With GGA-PBEsol, we obtain for Hg2Zn2SeSTe2 (P3m1) (+3% uniaxial strain along [0001], other dimensions held) an energy relative to the unstrained cell of 7.128 meV/atom and a uniaxial stress, positive in tension of 2.817 GPa.
Calculations on NaZn2 (Fd-3m) (at a pressure of 2.5 GPa) with WC (remark: doubtful) yield a density of states within about 0.2 eV of the Fermi level of 0.301 states/eV per atom.
With GFN1-xTB (tight binding), we obtain for AlB5N6 (Amm2) (remark: doubtful: it relaxed to a cell whose proportions differ from the given one's by over 8%) a volume of 10.9 Å³ per atom.
Calculations on LaBiAl2O6 (P4/mmm) with r²SCAN yield a computed band gap of 3.38 eV.
With GGA-PBE, we obtain for Ba6MnBi5 (Pmmn) a volume of 42.4 Å³ per atom.
With GGA-PBE, we obtain for BaSrHf2O6 (P4/mmm) ((001) in-plane biaxial strain of +1.6%) a strain normal to the (001) plane of -0.720 %.
With MACE-MPA-0 (machine-learned potential), we obtain for HfTi3O8 (P2) (uniaxial strain ∥ [001]: +2%) an energy relative to the unstrained cell of 3.261 meV/atom and a uniaxial stress, positive in tension of 4.770 GPa.
Calculations on YScAl2N4 (P4/mmm) with r²SCAN yield a mean electron effective mass of 0.34 electron masses.